Compound  Space group  System  Theory  Result
Ti2PtS2Se4  P3m1  on the lattice of Sn2PtS2Se4  PBEsol+DMFT  largest long-lived d-shell local moment in the paramagnetic state 0.132 μ_B; largest instantaneous d-shell moment m_inst 1.431 μ_B
Co4P4SeS3  R3  +2.4% biaxial strain in the (10-10) plane, other dimensions held  mBEEF  theoretical E_g 1.3 eV